Computed values

| crystal | symmetry | case | functional | remark | result |
|---|---|---|---|---|---|
| Y5NiSe4 | I4/m, tetragonal | +2.4% biaxial strain parallel to (001), zero out-of-plane strain | MACE-MPA-0 (machine-learned potential) | - | strain-induced change in total energy 12.42 meV/atom; average in-plane stress (tensile positive) 3.167 GPa |
| SiNH6F | R3m, rhombohedral | - | r²SCAN+D3(BJ) | doubtful | harmonic average of the effective mass of holes over crystal directions 2.079 m0 |